Relaxed structures from a DFT study of interstitial O near the interface of amorphous Al2O3 on amorphous In3GaZn2O8

They can include metastable forms and reference structures, such as a clean host or a free molecule. Learned potentials proposed many of the starting structures, and made any amorphous part.

A periodic cell (Al52Ga10In30O159Zn20, charge -2), relaxed in r2SCAN:
271
Lattice="11 0 0 0 11 0 0 0 26.1985" pbc="T T T"
O 0.243 10.075 0.224
O 5.348 7.137 0.284
O 7.489 9.423 0.296
In 8.266 3.579 0.418
O 10.044 4.65 0.398
Zn 6.879 0.242 0.749
Zn 3.578 0.383 0.718
In 2.673 3.74 0.684
Ga 5.758 5.267 0.8
O 7.565 5.404 1.044
In 3.387 7.42 1.048
O 5.923 3.195 1.066
O 1.256 7.778 1.127
In 9.353 9.03 1.115
In 0.199 5.978 1.433
O 3.968 5.223 1.455
Zn 10.997 2.554 1.578
O 9.145 2.22 1.743
O 3.248 9.746 1.693
O 3.324 2.025 1.937
Zn 1.328 9.757 1.924
O 1.103 3.979 2.324
O 9.465 7.353 2.404
O 5.877 0.13 2.453
O 0.854 0.822 2.544
O 8.853 10.443 2.626
In 5.379 2.167 2.757
Zn 8.171 5.812 2.807
O 3.82 7.424 3.075
O 6.258 5.957 3.232
Zn 4.406 5.3 3.447
Ga 10.336 0.125 3.464
Ga 2.333 1.544 3.459
Zn 8.901 2.78 3.548
In 4.268 9.499 3.517
O 0.618 6.528 3.636
O 0.244 9.446 3.632
O 7.188 2.01 3.947
O 9.397 4.596 3.971
Ga 10.224 7.728 4.121
In 7.278 10.758 4.175
O 3.481 0.35 4.327
O 4.748 3.485 4.251
In 0.698 4.47 4.32
Zn 2.357 7.136 4.307
O 6.059 9.086 4.438
O 10.045 1.505 4.609
O 2.77 5.317 4.807
O 1.785 2.584 4.891
In 6.444 7.091 4.903
O 8.591 7.204 5.099
O 2.986 8.702 5.29
Zn 1.227 9.502 5.35
O 8.839 10.179 5.643
In 6.365 2.906 5.656
O 6.882 5.021 5.878
O 10.904 8.114 5.918
Zn 4.359 0.521 6.037
O 6.393 0.576 6.032
In 3.221 3.845 6.098
In 8.984 5.036 6.067
O 0.119 4.862 6.291
In 9.195 1.059 6.491
Zn 1.239 1.58 6.527
O 5.224 7.004 6.565
O 4.563 2.386 6.668
O 8.211 2.96 6.773
In 8.957 8.457 6.92
O 1.271 10.645 6.868
Zn 0.43 6.581 7.074
In 3.86 8.332 7.203
Zn 5.877 5.444 7.474
O 10.693 1.874 7.583
O 2.149 2.894 7.705
O 9.428 6.451 7.705
O 4.326 10.367 7.659
O 1.799 7.769 7.935
In 6.452 10.796 8.027
O 7.236 8.796 8.085
O 4.197 4.722 8.201
Ga 0.966 9.493 8.232
O 8.38 0.582 8.412
In 4 2.591 8.729
O 10.21 9.185 8.821
O 5.96 1.74 8.948
In 7.811 2.778 8.874
In 0.428 3.025 9.097
O 6.888 4.79 9.051
Zn 8.686 5.603 9.28
O 4.354 8.124 9.35
O 9.507 3.851 9.707
Zn 2.326 7.527 9.87
O 1.816 9.697 9.871
In 3.957 10.186 9.915
O 3.217 1.139 10.035
In 6.572 8.221 9.99
In 9.291 0.076 10.181
In 4.872 5.174 10.161
O 6.079 10.277 10.252
O 1.871 3.727 10.412
O 8.533 7.213 10.438
Ga 10.188 8.058 10.361
O 10.84 1.391 10.453
Zn 1.464 0.448 10.714
O 0.568 6.925 10.657
O 4.663 3.227 10.791
Zn 5.995 1.636 10.949
O 7.979 1.665 10.904
O 3.233 6.305 11.109
O 6.041 6.521 11.205
O 9.874 9.525 11.537
Ga 3.02 2.714 11.596
In 9.295 2.93 11.843
In 1.463 5.3 11.863
O 3.725 9.569 12.047
Zn 7.905 6.36 12.148
In 4.492 7.516 12.321
O 2.103 1.268 12.373
O 10.874 4.009 12.439
O 7.973 4.503 12.583
O 5.289 1.256 12.709
O 6.264 8.615 12.659
Zn 5.523 10.379 12.794
O 2.905 4.051 12.878
O 10.024 1.406 13.337
Ga 9.923 8.963 13.314
O 8.7 7.563 13.5
Ga 0.84 1.437 13.657
O 0.628 8.389 13.738
In 2.457 9.494 13.685
O 0.919 5.676 14.018
O 3.401 7.547 14.025
Ga 5.873 2.068 14.225
O 5.673 3.914 14.235
Al 10.976 4.229 14.166
Al 7.531 4.206 14.267
Zn 3.821 4.473 14.413
O 7.686 2.411 14.483
In 7.129 8.523 14.576
O 1.295 10.948 14.634
O 6.347 10.471 14.67
O 0.952 2.896 14.761
O 9.396 9.917 14.831
O 9.444 4.503 15.005
Al 0.753 7.097 14.953
In 9.133 1.081 15.236
O 7.269 5.695 15.333
O 3.055 9.392 15.748
O 10.202 7.255 15.848
O 5.223 1.576 15.943
O 4.029 5.77 15.925
Al 8.958 5.976 15.93
Al 3.626 7.637 15.879
O 5.608 7.668 15.919
O 1.91 6.9 16.231
Al 6.133 0.069 16.295
O 2.996 3.545 16.331
Al 9.753 8.953 16.322
Al 1.807 10.524 16.334
Al 5.757 5.838 16.379
Al 1.229 2.666 16.533
O 8.063 8.442 16.612
O 10.392 2.08 16.689
O 7.821 0.381 16.793
Al 2.357 5.222 16.753
O 2.035 1.159 16.913
Al 4.51 2.853 16.999
O 0.639 4.347 17.039
O 0.26 9.706 16.975
O 5.716 4.165 17.217
O 5.469 9.833 17.344
Al 9.769 3.596 17.386
O 8.87 5.168 17.498
Al 6.502 8.271 17.468
O 8.03 2.878 17.769
O 6.601 6.391 17.949
O 3.849 7.75 17.886
Al 7.26 4.447 18.085
O 2.537 10.252 18.201
Al 7.866 1.238 18.345
Al 4.062 9.429 18.328
O 4.149 2.022 18.486
O 2.534 5.343 18.513
Al 0.828 9.62 18.728
Al 2.481 1.143 18.769
O 1.4 2.623 18.831
O 6.41 0.626 19.128
Al 1.087 4.409 19.138
Al 2.772 6.99 19.075
O 10.153 3.515 19.172
O 1.343 7.999 19.226
O 6.791 8.554 19.205
O 10.141 9.103 19.306
O 9.284 0.902 19.351
O 10.986 5.778 19.422
O 0.749 0.265 19.541
Al 10.833 1.888 19.54
Al 7.166 6.851 19.672
O 7.514 4.678 19.836
Al 10.628 7.445 19.925
Al 5.003 1.501 19.996
Al 9.4 5.046 19.966
O 8.871 6.814 20.036
O 4.472 9.498 20.047
Al 6.267 9.959 20.282
Al 9.408 10.373 20.255
O 3.267 0.882 20.447
O 3.466 6.759 20.688
O 5.938 6.317 20.836
O 5.865 2.815 20.94
O 1.727 4.368 20.977
O 7.89 10.215 21.019
Al 6.184 4.571 21.235
O 0.333 1.966 21.284
O 5.527 0.352 21.38
Al 0.867 0.258 21.476
O 1.905 9.834 21.469
Al 3.677 10.371 21.487
O 9.858 4.633 21.626
O 0.083 7.433 21.637
Al 2.887 5.477 21.742
Al 4.889 7.505 21.71
O 10.308 10.477 21.738
O 6.146 8.763 21.907
Al 1.2 3.162 22.182
Al 6.498 1.633 22.266
O 4.303 4.532 22.278
Al 1.605 8.218 22.376
O 3.536 8.525 22.536
O 8.122 2.302 22.63
Al 0.076 5.791 22.574
Al 7.494 9.605 22.626
O 7.174 4.866 22.729
O 1.861 6.399 22.847
O 2.621 2.416 22.974
Al 8.81 4.131 22.972
O 3.87 10.96 23.282
O 0.919 0.438 23.405
Al 10.369 10.067 23.44
O 6.983 0.09 23.514
Al 4.064 3.285 23.496
O 0.579 4.16 23.461
O 5.005 6.769 23.467
O 8.902 8.94 23.468
O 5.483 2.219 23.633
O 9.701 5.929 23.721
Al 2.539 0.884 23.881
O 0.649 8.851 23.85
Al 6.37 5.792 24.022
Al 8.564 1.638 24.249
Al 4.047 8.109 24.176
Al 5.35 10.944 24.274
Al 9.116 7.4 24.391
O 9.307 3.333 24.521
O 9.767 0.368 24.591
O 7.394 7.107 24.722
O 5.338 9.21 24.756
Al 0.03 4.043 25.195
O 6.064 4.527 25.182
O 3.865 3.148 25.258
O 2.727 8.093 25.305
Al 0.44 0.647 25.413
O 2.251 0.541 25.544
Al 5.645 2.624 25.528
O 7.428 1.852 25.619
Al 0.909 8.436 25.604
Al 6.463 8.244 25.743
O 5.182 0.761 25.844
O 10.148 7.776 25.768
O 0.458 2.371 25.868
O 1.405 5.068 25.946

A periodic cell (Al52Ga10In30O159Zn20, charge -1, net moment 1 μB), relaxed in r2SCAN:
271
Lattice="11 0 0 0 11 0 0 0 26.1985" pbc="T T T"
O 0.316 10.08 0.212
In 8.271 3.649 0.319
O 10.189 4.749 0.297
O 7.528 9.447 0.255
O 5.539 7.192 0.646
Zn 3.608 0.381 0.744
In 2.741 3.766 0.711
Zn 6.911 0.245 0.761
O 5.933 3.281 1.138
In 3.478 7.455 1.096
In 9.379 9.087 1.087
Ga 5.91 5.375 1.247
O 7.774 5.449 1.161
O 1.319 7.768 1.159
O 3.956 5.267 1.504
In 0.144 6.093 1.526
Zn 0.058 2.573 1.554
O 9.189 2.385 1.702
O 3.268 9.746 1.718
O 3.326 2.044 1.943
Zn 1.349 9.765 1.937
O 1.11 4.081 2.281
O 9.509 7.413 2.405
O 5.879 0.134 2.453
O 0.861 0.866 2.537
O 8.868 10.51 2.583
In 5.393 2.17 2.766
Zn 8.288 5.804 2.951
O 6.224 5.765 3.181
O 3.842 7.415 3.157
Ga 10.35 0.153 3.455
Ga 2.345 1.561 3.476
Zn 8.887 2.772 3.527
Zn 4.266 5.243 3.513
O 0.255 9.481 3.641
In 4.264 9.502 3.557
O 0.603 6.554 3.69
O 7.19 2.007 3.961
O 9.442 4.565 4.023
Ga 10.218 7.779 4.146
In 7.273 10.746 4.164
O 3.465 0.35 4.335
O 4.696 3.449 4.27
In 0.695 4.472 4.332
Zn 2.346 7.157 4.353
O 6.093 9.029 4.368
O 10.033 1.513 4.607
In 6.395 7.029 4.828
O 1.766 2.604 4.89
O 2.73 5.32 4.858
O 8.557 7.17 5.017
O 2.955 8.738 5.316
Zn 1.202 9.537 5.38
O 8.819 10.165 5.619
In 6.325 2.895 5.657
O 6.878 5.026 5.833
O 10.859 8.139 5.936
O 6.354 0.541 6.013
Zn 4.323 0.518 6.056
In 8.982 4.978 6.109
In 3.18 3.866 6.182
O 0.129 4.864 6.317
In 9.171 1.046 6.482
Zn 1.186 1.602 6.522
O 5.142 6.947 6.471
O 4.535 2.376 6.677
O 8.155 2.947 6.771
In 8.904 8.438 6.9
O 1.177 10.675 6.896
Zn 0.402 6.59 7.078
In 3.852 8.309 7.206
Zn 5.86 5.446 7.438
O 10.625 1.992 7.524
O 2.129 2.85 7.736
O 9.379 6.44 7.684
O 4.3 10.348 7.662
O 1.773 7.767 7.927
O 7.176 8.753 8.039
In 6.433 10.775 8.016
O 4.171 4.704 8.165
Ga 0.93 9.482 8.242
O 8.369 0.553 8.398
In 3.991 2.555 8.739
O 10.174 9.162 8.823
O 5.95 1.715 8.947
In 7.793 2.76 8.874
O 6.853 4.787 9.014
In 0.398 3.018 9.106
Zn 8.653 5.593 9.278
O 4.345 8.086 9.329
O 9.47 3.845 9.715
Zn 2.293 7.513 9.866
O 1.803 9.669 9.871
In 3.947 10.153 9.914
O 3.221 1.109 10.047
In 6.557 8.191 9.971
In 4.839 5.167 10.133
In 9.265 0.054 10.184
O 6.076 10.241 10.23
O 10.832 1.354 10.406
O 1.851 3.715 10.41
O 8.508 7.198 10.431
Ga 10.165 8.04 10.363
Zn 1.457 0.428 10.702
O 0.54 6.9 10.652
O 4.645 3.219 10.777
Zn 5.976 1.617 10.947
O 7.963 1.648 10.895
O 3.209 6.292 11.095
O 6.02 6.498 11.19
O 9.857 9.507 11.537
Ga 3.001 2.701 11.588
In 9.26 2.924 11.848
In 1.442 5.284 11.862
O 3.718 9.542 12.037
Zn 7.88 6.351 12.148
In 4.481 7.489 12.314
O 2.084 1.254 12.36
O 10.853 3.99 12.435
O 7.947 4.492 12.58
O 5.285 1.228 12.704
O 6.249 8.587 12.663
Zn 5.509 10.351 12.805
O 2.887 4.037 12.869
O 9.998 1.378 13.312
Ga 9.908 8.944 13.311
O 8.688 7.542 13.499
Ga 0.813 1.413 13.634
O 0.611 8.361 13.734
In 2.437 9.465 13.664
O 0.911 5.644 14.033
O 3.382 7.522 14.013
Ga 5.869 2.044 14.218
O 5.665 3.89 14.234
Al 10.956 4.205 14.163
Al 7.518 4.193 14.267
Zn 3.825 4.464 14.383
O 7.679 2.395 14.478
In 7.117 8.497 14.577
O 1.278 10.924 14.609
O 6.329 10.442 14.681
O 0.918 2.86 14.752
O 9.383 9.9 14.826
O 9.423 4.486 14.999
Al 0.735 7.075 14.953
In 9.118 1.056 15.223
O 7.257 5.688 15.33
O 3.042 9.372 15.732
O 5.218 1.556 15.936
O 4.019 5.75 15.903
Al 8.948 5.952 15.931
O 10.187 7.238 15.855
Al 3.616 7.62 15.861
O 5.593 7.664 15.924
O 1.897 6.878 16.231
Al 6.119 0.047 16.301
O 2.981 3.511 16.297
Al 9.74 8.94 16.318
Al 1.796 10.504 16.3
Al 5.745 5.832 16.373
Al 1.205 2.629 16.517
O 8.052 8.444 16.616
O 10.366 2.046 16.693
Al 2.338 5.179 16.702
O 7.807 0.37 16.796
O 2.028 1.128 16.898
Al 4.507 2.849 16.968
O 0.613 4.308 17.024
O 0.251 9.707 16.955
O 5.71 4.16 17.206
Al 9.757 3.568 17.395
O 5.458 9.823 17.384
O 8.859 5.143 17.502
Al 6.504 8.256 17.478
O 8.015 2.863 17.813
O 6.592 6.394 17.939
O 3.826 7.73 17.864
Al 7.242 4.437 18.092
O 2.552 10.237 18.218
Al 7.882 1.212 18.349
Al 4.052 9.386 18.347
O 4.165 2.015 18.46
O 2.512 5.292 18.457
Al 2.497 1.122 18.735
Al 0.798 9.62 18.698
O 1.397 2.583 18.814
Al 2.672 6.954 18.959
O 6.429 0.59 19.149
Al 1.074 4.375 19.113
O 10.16 3.493 19.184
O 1.288 7.993 19.156
O 6.792 8.539 19.226
O 10.116 9.1 19.295
O 9.293 0.885 19.373
O 10.992 5.758 19.43
O 0.759 0.225 19.563
Al 10.848 1.859 19.553
Al 7.168 6.806 19.675
O 7.47 4.737 19.839
Al 10.622 7.439 19.914
Al 5.031 1.526 19.967
Al 9.395 5.041 19.963
O 8.878 6.81 20.035
O 4.482 9.345 20.128
Al 6.332 9.974 20.287
Al 9.431 10.36 20.282
O 3.306 0.866 20.406
O 3.365 6.784 20.567
O 5.855 6.378 20.804
O 5.871 2.817 20.936
O 1.766 4.334 20.931
O 7.92 10.211 21.07
O 0.382 1.925 21.289
Al 6.085 4.625 21.269
Al 4.78 7.755 21.294
O 5.513 0.335 21.365
Al 0.907 0.211 21.493
O 2.009 9.822 21.529
Al 3.737 10.456 21.496
O 9.82 4.62 21.629
O 0.116 7.427 21.62
Al 2.896 5.5 21.672
O 10.361 10.421 21.753
O 6.14 8.756 21.935
Al 1.283 3.126 22.14
O 4.323 4.564 22.195
Al 6.462 1.631 22.284
Al 1.65 8.168 22.392
O 8.109 2.246 22.639
Al 0.075 5.763 22.551
O 3.587 8.32 22.568
O 7.165 4.882 22.704
Al 7.496 9.564 22.663
O 1.859 6.336 22.828
Al 8.743 4.029 22.91
O 2.7 2.418 22.983
O 3.918 10.908 23.3
O 0.978 0.429 23.423
O 0.605 4.102 23.393
O 6.963 0.06 23.544
Al 4.106 3.365 23.491
O 8.92 8.9 23.487
Al 10.387 10.005 23.451
O 5.498 2.283 23.635
O 9.792 5.921 23.766
Al 2.605 0.88 23.883
O 0.694 8.819 23.862
O 4.965 6.462 24.029
Al 6.485 5.695 24.168
Al 4.1 7.925 24.201
Al 8.543 1.558 24.268
Al 9.177 7.373 24.434
Al 5.362 10.834 24.351
O 9.305 3.297 24.49
O 9.795 0.326 24.574
O 7.478 7.064 24.813
O 5.346 9.109 24.81
Al 10.988 3.961 25.056
O 6.537 4.334 25.242
O 3.972 3.351 25.263
O 2.771 8.051 25.342
Al 0.486 0.641 25.372
Al 5.721 2.678 25.546
O 2.306 0.618 25.556
Al 0.973 8.425 25.623
O 7.467 1.778 25.68
O 5.18 0.787 25.842
O 0.431 2.361 25.832
O 10.208 7.781 25.809
Al 6.507 8.186 25.806
O 1.338 5.003 25.87

A periodic cell (Al52Ga10In30O159Zn20, charge +2), relaxed in r2SCAN:
271
Lattice="11 0 0 0 11 0 0 0 26.1985" pbc="T T T"
O 0.4 10.14 0.18
In 8.326 3.491 0.257
O 7.492 9.394 0.281
In 2.557 3.692 0.58
O 5.566 7.012 0.577
Zn 3.559 0.376 0.746
Zn 6.845 0.153 0.829
Ga 5.631 5.088 0.817
O 9.355 5.167 0.95
O 5.91 3.095 1.06
In 3.489 7.445 1.064
In 9.37 9.137 1.124
O 1.33 7.778 1.163
O 3.842 5.172 1.419
In 0.216 6.019 1.398
Zn 0.028 2.486 1.559
O 9.155 2.303 1.718
O 3.28 9.728 1.703
O 3.296 2.053 1.924
Zn 1.344 9.752 1.935
O 1.037 4.014 2.267
O 5.833 0.117 2.494
O 0.844 0.86 2.542
O 6.777 5.222 2.453
O 9.328 7.567 2.517
O 8.837 10.569 2.585
Zn 8.664 5.729 2.675
In 5.326 2.165 2.794
O 5.945 6.159 3.15
O 3.736 7.383 3.124
Zn 4.125 5.317 3.447
Ga 10.334 0.152 3.477
Ga 2.326 1.565 3.461
Zn 8.861 2.764 3.535
O 0.521 6.542 3.614
O 0.254 9.497 3.639
In 4.253 9.492 3.556
O 7.147 2.022 3.942
O 9.438 4.525 4.064
O 4.736 3.6 4.225
Ga 10.195 7.805 4.161
In 7.263 10.744 4.182
O 3.501 0.389 4.308
In 0.656 4.466 4.303
Zn 2.224 7.194 4.33
O 6.067 9.031 4.414
O 10.029 1.528 4.615
O 2.664 5.345 4.816
O 1.785 2.616 4.886
In 6.543 7.095 4.968
O 8.619 7.17 5.166
O 2.942 8.755 5.278
Zn 1.2 9.581 5.384
In 6.35 2.932 5.647
O 8.839 10.165 5.617
O 6.906 5.053 5.83
O 10.916 8.145 5.925
Zn 4.352 0.533 6.037
O 6.386 0.572 6.019
In 9.027 5.002 6.137
In 3.173 3.916 6.152
O 0.176 4.885 6.309
O 5.096 6.895 6.439
In 9.186 1.043 6.487
Zn 1.183 1.651 6.506
O 4.536 2.418 6.616
O 8.175 2.965 6.772
O 1.097 10.734 6.892
In 8.985 8.458 6.962
Zn 0.447 6.599 7.09
In 3.859 8.319 7.175
O 10.626 2.148 7.448
Zn 5.847 5.44 7.429
O 4.314 10.354 7.626
O 2.133 2.865 7.723
O 9.453 6.434 7.732
O 1.804 7.803 7.909
O 7.174 8.727 7.986
In 6.461 10.764 8.001
O 4.17 4.701 8.15
Ga 0.95 9.509 8.241
O 8.402 0.561 8.397
In 4.008 2.548 8.705
O 10.196 9.163 8.808
O 5.958 1.716 8.918
In 7.8 2.761 8.874
O 6.846 4.8 8.98
In 0.394 3.05 9.136
Zn 8.667 5.593 9.291
O 4.357 8.089 9.297
O 9.456 3.843 9.724
Zn 2.322 7.527 9.852
In 6.573 8.184 9.935
O 1.834 9.673 9.861
In 3.977 10.153 9.9
O 3.244 1.108 10.012
In 4.842 5.168 10.142
In 9.258 0.065 10.218
O 6.11 10.238 10.186
O 10.869 1.322 10.304
O 1.877 3.744 10.389
O 8.52 7.211 10.416
Ga 10.183 8.044 10.355
O 0.568 6.911 10.622
Zn 1.487 0.428 10.685
O 4.655 3.213 10.755
Zn 5.973 1.61 10.93
O 7.96 1.661 10.886
O 3.228 6.302 11.084
O 6.033 6.513 11.17
O 9.881 9.514 11.522
Ga 3.007 2.717 11.571
In 9.219 2.947 11.889
In 1.443 5.311 11.854
O 3.76 9.559 12.03
Zn 7.896 6.379 12.143
O 2.087 1.278 12.327
In 4.505 7.488 12.316
O 10.864 3.985 12.402
O 7.929 4.52 12.56
O 5.298 1.221 12.687
O 6.261 8.599 12.668
O 2.909 4.06 12.848
Zn 5.508 10.349 12.84
O 10.002 1.373 13.275
Ga 9.926 8.965 13.305
O 8.701 7.567 13.477
Ga 0.816 1.419 13.611
In 2.447 9.46 13.648
O 0.624 8.361 13.711
O 0.925 5.649 14.01
O 3.394 7.523 13.999
Al 10.96 4.214 14.134
Ga 5.884 2.063 14.195
O 5.675 3.904 14.215
Al 7.527 4.218 14.258
O 7.699 2.41 14.428
Zn 3.837 4.473 14.383
In 7.145 8.492 14.588
O 1.289 10.929 14.575
O 0.918 2.868 14.731
O 6.347 10.444 14.659
O 9.396 9.912 14.819
Al 0.745 7.079 14.937
O 9.424 4.504 14.95
In 9.123 1.066 15.205
O 7.27 5.707 15.325
O 3.058 9.382 15.709
O 10.195 7.241 15.837
O 5.231 1.567 15.903
O 4.039 5.763 15.895
Al 8.968 5.946 15.923
Al 3.633 7.631 15.851
O 5.613 7.677 15.924
O 1.909 6.882 16.215
Al 6.122 0.058 16.28
O 2.992 3.52 16.264
Al 9.757 8.944 16.309
Al 1.806 10.509 16.271
Al 5.763 5.845 16.374
Al 1.206 2.63 16.497
O 8.069 8.462 16.619
O 10.368 2.053 16.68
Al 2.358 5.186 16.68
O 7.804 0.389 16.778
O 2.041 1.131 16.868
Al 4.524 2.862 16.938
O 0.271 9.706 16.938
O 0.623 4.302 17.044
O 5.73 4.168 17.197
Al 9.762 3.555 17.428
O 5.48 9.842 17.382
O 8.877 5.133 17.491
Al 6.522 8.271 17.478
O 8.026 2.861 17.838
O 3.845 7.75 17.842
O 6.614 6.399 17.948
Al 7.258 4.442 18.093
O 2.569 10.243 18.207
Al 7.899 1.203 18.343
Al 4.073 9.402 18.338
O 4.185 2.013 18.425
O 2.53 5.296 18.432
Al 2.52 1.118 18.698
Al 0.815 9.608 18.675
O 1.402 2.558 18.797
Al 2.695 6.959 18.919
Al 1.098 4.36 19.076
O 6.454 0.581 19.172
O 10.169 3.484 19.222
O 1.306 7.983 19.154
O 6.813 8.546 19.232
O 10.134 9.082 19.283
O 9.307 0.87 19.372
Al 10.867 1.838 19.547
O 0.021 5.732 19.494
O 0.769 0.195 19.567
Al 7.201 6.817 19.669
Al 5.044 1.526 19.925
O 7.492 4.734 19.853
Al 10.649 7.433 19.912
Al 9.411 5.031 20.015
O 8.907 6.806 20.051
O 4.514 9.361 20.131
Al 6.366 9.984 20.29
Al 9.461 10.343 20.274
O 3.341 0.869 20.381
O 3.428 6.781 20.506
O 5.916 6.392 20.839
O 5.889 2.83 20.899
O 1.841 4.29 20.86
O 7.954 10.189 21.086
O 0.413 1.897 21.285
Al 6.102 4.639 21.252
Al 4.804 7.763 21.262
O 5.541 0.351 21.397
Al 0.929 0.182 21.471
Al 3.768 10.474 21.479
Al 2.947 5.48 21.579
O 0.147 7.414 21.631
O 2.059 9.817 21.551
O 9.76 4.666 21.729
O 10.395 10.386 21.751
O 6.15 8.752 21.951
Al 1.39 3.079 22.065
O 4.359 4.556 22.149
Al 6.421 1.697 22.219
Al 1.706 8.151 22.392
Al 0.152 5.741 22.553
O 3.625 8.248 22.573
Al 7.565 9.456 22.641
O 8.115 2.1 22.684
O 7.156 4.751 22.753
O 1.926 6.306 22.751
O 2.788 2.38 22.944
Al 8.704 3.83 22.877
O 0.706 4.057 23.295
O 3.94 10.862 23.313
O 0.997 0.411 23.449
Al 10.455 9.956 23.443
Al 4.136 3.396 23.476
O 8.998 8.818 23.461
O 5.562 2.333 23.642
O 7.022 10.904 23.641
Al 2.637 0.869 23.874
O 0.749 8.782 23.867
O 10.201 5.963 24.022
O 5.005 6.337 24.064
Al 8.318 1.13 24.211
Al 6.571 5.681 24.161
Al 4.112 7.795 24.19
Al 5.362 10.658 24.35
O 9.282 3.543 24.528
Al 9.304 7.353 24.484
O 9.79 0.249 24.563
O 7.583 7.015 24.807
O 5.354 8.967 24.818
Al 10.974 4.125 24.882
Al 0.476 0.713 25.333
O 4.024 3.384 25.256
O 2.793 7.996 25.332
Al 5.674 2.485 25.532
O 6.601 4.484 25.471
O 2.31 0.83 25.564
O 7.444 1.704 25.633
Al 1 8.45 25.639
O 5.16 0.672 25.8
O 0.311 2.457 25.803
Al 6.541 8.09 25.811
O 1.115 5.005 25.947
O 10.221 7.867 25.887
